Q: What does DFT (r2SCAN) give for La2NSeF (space group P3m1)?
A: The static dielectric constant is 17.3.

Task: estimate the r²SCAN+rVV10 result for LiAg3Te4 (space group #62).
Answer: calculated band gap 0.61 eV

Task: estimate the hybrid DFT (HSE06) result for SrIn2As2 (space group #194).
Answer: net magnetic moment 0.00 μB/atom

Q: What does DFT (r2SCAN) give for NbRh2B2 (space group #44)?
A: The volume is 11.3 Å³/atom.

Q: What does DFT (r2SCAN) give for ZrSiS (space group #129)?
A: The logarithmic mean energy of the phonons that couple is 29.9 meV and the product of λ and the phonons' mean square energy in r2SCAN is 120 meV².

Q: What does DFT (r2SCAN) give for NaAu(CN)2 (space group #166)?
A: The formation energy is -0.11 eV/atom.

Q: What does r²SCAN, from the optical spectrum give for RbCo2As2 (space group I4/mmm)?
A: The plasma energy of the free electrons is 3.08 eV.

Task: estimate the derived from a calculation of effective masses (r²SCAN on HSE06+D3's structure, without spin-orbit coupling) result for WMo2Te6 (space group #187).
Answer: mean hole mass within the layers in r2SCAN 1.16 mₑ

Q: What does r²SCAN+rVV10 give for YRuB2 (space group #62)?
A: The density is 7.11 g/cm³, the energy above competing phases is -8 meV/atom, the cohesive energy is 6.57 eV/atom and the states at Fermi level is 0.62 per eV per atom.

Task: estimate the DFT (r2SCAN) result for PtAlO2 (space group R-3m).
Answer: phonon-limited resistivity at 300 K along the best direction in r2SCAN 3.18 μΩ cm, ratio of the highest to the lowest resistivity by direction in r2SCAN 150.50, phonon-limited resistivity at 77 K by Ziman's formula 0.82 μΩ cm, rise of the phonon-limited resistivity with temperature at 300 K in r2SCAN 0.36 % per K, Drude lifetime of the electrons at 300 K in r2SCAN 43.8 fs and plasma energy in r2SCAN 4.85 eV

Q: What does PBEsol, for the best-conducting or the mean polarisation give for Sc2Rh4IrP2 (space group #123) (wavelength: 450, thickness: 10)?
A: The energy of the lowest plasmon for the best-conducting or the mean polarisation is 17.72 eV.

Task: estimate the DFT (r2SCAN) result for Th2N2ClF (space group #160).
Answer: net magnetic moment 0.00 μB/atom

Task: estimate the r²SCAN+rVV10, averaged at 300 K result for NaGeH(OH) (space group #166).
Answer: mean hole mass 0.41 mₑ

Task: estimate the r²SCAN+rVV10 result for K2ZnPF (space group P63/mmc).
Answer: formation energy -1.52 eV/atom

Q: What does DFT (r2SCAN) give for Li2HgO2 (space group #139)?
A: The electronic permittivity by r2SCAN is 4.57.

Q: What does DFT (PBEsol) give for As3P (space group #160) (wavelength: 633, thickness: 10)?
A: The least plasma energy over polarisations is 2.69 eV, the ratio of the second-greatest to the greatest of the three principal plasma energies is 0.99, the reflectance at 633 nm is 67 %, the plasmonic quality −ε1/ε2 at 633 nm is 0.00, the lightness L* is 85 and the redness a* is 3.